crystal  case  theory  remark  quadrupole coupling C_Q of ⁶⁷Zn [MHz]
InGaZnO4 in the amorphous state  Zn atom (bonded to 4 O; 3.14 Å from the defect) at interstitial H (charge -1; as a hydroxyl; nearest metals Ga at 2.4 Å, In at 2.5 Å, In at 2.7 Å, In at 2.9 Å and In at 3.1 Å)  LAK on r2SCAN geometries  such values missed their lab check; a learned potential made the glass; metals trap two of the electrons, and in HSE06 such forms are almost never as stable as charge +1; includes a lasting rearrangement of the glass  30.6